Simulation summary

According to r²SCAN, a self-trapped hole (STH) in monoclinic CaMg₃GeN₄ in Cm, #8 has a self-trapping energy of 0.24 eV, a level energy relative to the VBM (E − E_VBM) of 0.96 eV and a distortion energy E_dist of 0.72 eV. At the r2SCAN+rVV10 level, a self-trapped hole (STH) in monoclinic Rb₂Hg₂SnTe₄ in C2/m, #12 (remark: no self-trapped carrier was found) shows a self-trapping energy of 0.00 eV. According to r2SCAN+rVV10, an electron trapped by its own lattice distortion in tetragonal Zn₂TeSe in I4̄2d, #122 (remark: no self-trapped carrier was found) has a self-trapping energy of 0.00 eV. At the r²SCAN level, a self-trapped hole (STH) in tetragonal Ag₂BeSnS₄ in I4̄, #82 (remark: no self-trapped carrier was found) shows a self-trapping energy of 0.00 eV. According to r²SCAN, a self-trapped hole (STH) in rhombohedral Sr₃MgPtO₆ in R3̄c, #167 has a self-trapping energy of 0.37 eV, a level energy relative to the VBM (E − E_VBM) of 1.07 eV and a distortion energy E_dist of 0.70 eV. At the r2SCAN+rVV10 level, a self-trapped electron in TlAgTe in Pnma (remark: no self-trapped carrier was found) shows a self-trapping energy of 0.00 eV. At the r²SCAN level, a self-trapped hole in KCuZrSe3 in Cmcm (remark: no self-trapped carrier was found) shows a self-trapping energy of 0.00 eV. At the r²SCAN level, a self-trapped hole in BaMo3O10 in P21/c shows a self-trapping energy of 0.75 eV, a level energy relative to the VBM (E − E_VBM) of 2.00 eV and a distortion energy E_dist of 1.25 eV. According to r²SCAN, an electron trapped by its own lattice distortion in monoclinic SnTa₂O₆ in C2/c, #15 has a self-trapping energy of 0.19 eV, a level position below the CBM of 0.93 eV and a distortion energy E_dist of 0.74 eV. According to r²SCAN, a self-trapped hole (STH) in chalcopyrite InGaP₂ (remark: no self-trapped carrier was found) has a self-trapping energy of 0.00 eV. At the r²SCAN level, a self-trapped hole (STH) in rhombohedral GaAlF₆ in R3̄, #148 shows a self-trapping energy of 1.74 eV, a level energy relative to the VBM (E − E_VBM) of 4.12 eV, a distortion energy E_dist of 2.38 eV and a hopping energy barrier E_hop of 0.20 eV. According to r²SCAN, an electron trapped by its own lattice distortion in CaSiO₃-walstromite has a self-trapping energy of 0.19 eV, a level position below the CBM of 3.38 eV and a distortion energy E_dist of 3.19 eV. At the r²SCAN level, an electron trapped by its own lattice distortion in CuAu-ordered Ga₂AsP (remark: no self-trapped carrier was found) shows a self-trapping energy of 0.00 eV. At the r²SCAN level, a self-trapped hole (STH) in orthorhombic Mg₂ZnSeS₂ in Cmc2₁, #36 shows a self-trapping energy of 0.20 eV, a level energy relative to the VBM (E − E_VBM) of 1.26 eV, a distortion energy E_dist of 1.06 eV and a hopping energy barrier E_hop of 0.13 eV. At the r²SCAN level, an electron trapped by its own lattice distortion in orthorhombic Dy₂ZnS₄ in Pnma, #62 (remark: no self-trapped carrier was found) shows a self-trapping energy of 0.00 eV. At the r2SCAN+rVV10 level, a self-trapped hole (STH) in monoclinic Cu₂CdGeTe₂Se₂ in C2, #5 (remark: no self-trapped carrier was found) shows a self-trapping energy of 0.00 eV. At the r2SCAN+rVV10 level, a self-trapped hole (STH) in orthorhombic BaB₂Se₄ in Cccm, #66 (remark: no self-trapped carrier was found) shows a self-trapping energy of 0.00 eV. According to r²SCAN, an electron trapped by its own lattice distortion in orthorhombic Ba₂In₂O₅ in Ima2, #46 (remark: no self-trapped carrier was found) has a self-trapping energy of 0.00 eV. According to r²SCAN, an electron trapped by its own lattice distortion in smithsonite (ZnCO₃) in R3̄c, #167 has a self-trapping energy of 0.59 eV, a level position below the CBM of 2.72 eV, a distortion energy E_dist of 2.13 eV and a hopping energy barrier E_hop of 0.59 eV. At the r²SCAN level, a self-trapped hole in Ca3Ti2O7 in Cmc21 shows a self-trapping energy of 0.65 eV, a level energy relative to the VBM (E − E_VBM) of 1.81 eV and a distortion energy E_dist of 1.16 eV. At the r²SCAN level, a self-trapped hole (STH) in MgAgAs-type HfNiSn (remark: no self-trapped carrier was found) shows a self-trapping energy of 0.00 eV. According to r²SCAN, an electron trapped by its own lattice distortion in monoclinic BeP₂ in C2/c, #15 (remark: no self-trapped carrier was found) has a self-trapping energy of 0.00 eV. At the r²SCAN level, an electron trapped by its own lattice distortion in double perovskite Ba₂InTaO₆ shows a self-trapping energy of 0.62 eV, a level position below the CBM of 1.58 eV and a distortion energy E_dist of 0.96 eV. According to r²SCAN, a self-trapped hole in Sr2GeO4 in Fddd has a self-trapping energy of 0.73 eV, a level energy relative to the VBM (E − E_VBM) of 2.05 eV and a distortion energy E_dist of 1.32 eV. At the r2SCAN+rVV10 level, a self-trapped hole in InAlTe3 in Cc (remark: no self-trapped carrier was found) shows a self-trapping energy of 0.00 eV. According to r2SCAN+rVV10, a self-trapped hole in SrCuSb in P63/mmc (remark: no self-trapped carrier was found) has a self-trapping energy of 0.00 eV. At the r²SCAN level, an electron trapped by its own lattice distortion in wurtz-stannite Ag₂ZnSiS₄ (remark: no self-trapped carrier was found) shows a self-trapping energy of 0.00 eV. At the r²SCAN level, a self-trapped hole (STH) in hexagonal SrAl₂O₄ in P6₃, #173 shows a self-trapping energy of 0.98 eV, a level energy relative to the VBM (E − E_VBM) of 2.72 eV and a distortion energy E_dist of 1.74 eV. At the r2SCAN+rVV10 level, a self-trapped hole (STH) in bismuthinite (Bi₂S₃) in Pnma, #62 (remark: no self-trapped carrier was found) shows a self-trapping energy of 0.00 eV. According to r²SCAN, an electron trapped by its own lattice distortion in hexagonal CaGa₂P₂ in P6₃/mmc, #194 (remark: no self-trapped carrier was found) has a self-trapping energy of 0.00 eV. At the r²SCAN level, a self-trapped hole in spinel Sn3N4 in Fd-3m (remark: no self-trapped carrier was found) shows a self-trapping energy of 0.00 eV. At the r²SCAN level, a self-trapped electron in Ag2MgSiSe3S in Cm (remark: no self-trapped carrier was found) shows a self-trapping energy of 0.00 eV.